Computed values

compound & space group & system & theory & result \\
\hline
Li$_8$In$_3$ & R$\bar{3}$m & - & r2SCAN+rVV10, from the optical spectrum & plasma energy of the free electrons 5.91 eV \\
SmIO5 & C2/c & - & hybrid DFT (HSE06) & formation energy -1.4 eV/atom \\
Ti3P & P42/n & (120) surface & DFT (r2SCAN) & work function 3.7 eV \\
Ag$_2$Al$_2$SeS$_3$ & C2 & - & DFT (r2SCAN) & lattice thermal conductivity in its best direction at 300 K by the Boltzmann equation in r2SCAN 0.97 W/(m K) \\